BaSrPt2Sn6 (space group Amm2) / GGA-PBEsol / B0 71 GPa
CdZn4S2Se3 (space group R3m) / DFT-LDA / electron effective mass m* 0.09 mₑ